First-principles data

Within r2SCAN meta-GGA, Al8BeZn3O16 (P-4m2) is found to have an enthalpy of formation of -2.96 eV/atom.
Within r2SCAN meta-GGA, Ni2GeSi (P21/m) (remark: −0.46 eV on another face) is found to have a r²SCAN adsorption energy of OH of -1.47 eV.
GeTe2 (P21/c) was studied in r²SCAN+D4, where its enthalpy of formation equals -0.03 eV/atom.
Within r2SCAN meta-GGA, Hf3Nb2Sb3 (P4/mmm) is found to have a magnetic moment per atom of 0.00 μ_B/atom.
MgZn5Ti12O30 (Pm) was studied in r2SCAN meta-GGA, where its atomic volume equals 11.4 Å³/atom.
spinel Zr3N4 was studied in r2SCAN meta-GGA, where its hydrogenic donor binding energy equals 0.8 meV, its effective donor Bohr radius a_D equals 103.5 Å and its static dielectric constant for point-charge screening equals 88.4.
Within r²SCAN+rVV10, LiGe (P42/n) is found to have an enthalpy of formation of -0.10 eV/atom.
Within r2SCAN meta-GGA, the (0001) face of MgSb2O6 (P-31m) is found to have an IP of 7.43 eV.
Ge_Tl in Sn2TlMg2As5 (C2) was studied in the study of a defect (r²SCAN, against HSE06's band edges), where its E_form (mid-gap Fermi level, growth conditions favoring the defect) equals -0.64 eV.
Mg4SrLi4 (I4/mmm) was studied in r2SCAN meta-GGA, where its atomic volume equals 24.6 Å³/atom.
Al3ScN4 (Amm2) was studied in r2SCAN meta-GGA, where its magnetic moment per atom equals 0.00 μ_B/atom.
Within HSE06 with spin-orbit coupling where it matters, at 300 K, Be2ZnCdTe4 (Pc) (carriers: holes) is found to have a HSE06 hole DOS mass of 0.43 m0.